[GGA-PBEsol] InGaZnO₄ (amorphous, surface OH: 6.9 nm⁻²), band of the O-H stretch of hydrogen-bonded OH bonded to In and Zn (mixed with the O-H stretch of hydrogen-bonded OH bonded to two Zn; one mode per cell) at the reacting site before the step O-H* + O-SiH2(NEt2)* → (O)2SiH2* + HNEt2 (earlier: SiH2(NEt2)2 binds at O-H and loses NEt2 as HNEt2), 1.2 nm² cell (remark: one small patch, and a learned potential made the glass): mean length of the stretching bonds = 0.987 Å
[GGA-PBEsol] hydroxylated α-cristobalite SiO₂(101) (single silanols, 4.9 OH/nm²), band of the Si-O stretch of OH bonded to Si (mixed with the bend of OH bonded to Si; antisymmetric Si-O stretch of OH bonded to Si; 5 modes per cell) at the reacting site before the step Si-O-H* + HfCl4 → Si-O-HfCl3* + HCl (earlier: SiCl4 binds at O-H and loses Cl as HCl, then H2O replaces the grafted group's Cl with OH, releasing HCl (three times)), 1.6 nm² cell: mean length of the stretching bonds = 1.640 Å
[rev-vdW-DF2] bare Mo(110) surface, band of the antisymmetric Mo-C stretch of C bonded to three Mo and O (mixed with the skeletal bend at C bonded to three Mo and O; one mode per cell) at the reacting site after the step CoCp(CO)2 → Co(C5H5)(CO)* + CO*, 1.1 nm² cell (remark: the product may have lower forms): mean length of the stretching bonds = 2.307 Å
[r2SCAN+rVV10] β-Si₃N₄(0001) covered with NH₂ (6.0 nm⁻²) and NH (6.0 nm⁻²), band of the N-H stretch of NH bonded to two Si (one mode per cell) at the reacting site after the step N-H* + Hf(OMe)4 → N-Hf(OMe)3* + MeOH, 1.5 nm² cell (remark: the product may have lower forms): mean length of the stretching bonds = 1.014 Å, Cartesian force constant between the bond's two atoms (along the bond) = 40.7 eV/Å²
[GGA-PBEsol] bare Ru(0001) surface, band of the symmetric Ru-Si stretch of SiH bonded to three Ru (one mode per cell) at the reacting site before the step SiH3* → SiH2* + H* (earlier: SiH4 dissociates at its bond to H), 1.0 nm² cell (remark: other bonds also changed, which the equation doesn't show): mean length of the stretching bonds = 2.353 Å
[rev-vdW-DF2] hydroxylated m-HfO₂(-111) (2.3 terminal OH and 2.3 μ-OH per nm²), band of the C-H stretch of CH3 bonded to Al and Hf (the lower in wavenumber of 2 such; one mode per cell) at the reacting site after the step O-H* + AlMe3 → O-AlMe2* + CH4, 1.3 nm² cell (remark: the product may have lower forms): mean length of the stretching bonds = 1.113 Å
[rev-vdW-DF2] Si(110) with adsorbed H covering the rest of the surface, band of the antisymmetric C-H stretch of CH3 bonded to Si (2 modes per cell) at the reacting site after the step SiH3CH3(g) → SiH2CH3* + H* (at two bonded surface atoms (bare Ge and bare Ge)), 1.3 nm² cell (remark: the product may have lower forms): mean length of the stretching bonds = 1.102 Å
[rev-vdW-DF2] H/Ge(111) at 1 ML coverage (one H atop each surface Ge), band of the Ge-H stretch of GeH bonded to three Ge (4 modes per cell) at the reacting site after the step Ge-H* + MoO2Cl2 → Ge-MoO2Cl* + HCl, 1.2 nm² cell (remark: the product may have lower forms): mean length of the stretching bonds = 1.556 Å